Within PBEsol, the (100) face of Ni₇RuSi₄ [C2/m, No. 12] (15.2 Å film) is found to have a mean density of states in a window of roughly ±0.2 eV centred on EF of 0.543 states/eV per atom.
Within PBE, V(Zn)⁰ in ordered Mg₀.₅Zn₀.₅GeO₃ [Pmc2₁, No. 26] (40-atom cell) is found to have a mean outward relaxation of the nearest neighbours around the defect of 0.126 Å and a largest host-atom relaxation distance of 0.198 Å.
The (110) face of antifluorite lithium sulfide (8.1 Å film) was studied in BLYP, where its electron affinity (EA) equals 1.53 eV.
Within rigid-ion Morse (force field), ordered Ge₀.₅Sn₀.₂₅Si₀.₂₅O₂ [Pm, No. 6] is found to have a maximum phonon frequency at Γ (simulation cell) of 956.9 cm-1 and a GeSiO₄–GeSnO₄ mixing energy (Pmn21 endmembers as reference) of 21.50 meV per atom.
Within LDA, V(Al)⁰ (site 6 of 8) in Al₈MoTi₃ [Imm2, No. 44] (24-atom cell) is found to have a mean density of states in a window of roughly ±0.4 eV centred on EF of 0.581 states/eV per atom.
Within PBEsol+D3(BJ), P(O) in a sheet of SnO₂ (tin dioxide) (4.17% P) is found to have a M_tot per cell of 1 μB and a largest on-site spin moment of 0.596 μB.
Within r²SCAN, the (100) face of AuSrSi₃ [I4mm, No. 107] (6.6 Å film) is found to have a γ_surf of 0.79 J m-2.
V(I)⁰ (site 3 of 6) in Cu₂AuI₃ [P3m1, No. 156] (36-atom cell) was studied in PBEsol, where its mean outward relaxation of the nearest neighbours around the defect equals 0.718 Å and its largest host-atom relaxation distance equals 1.003 Å.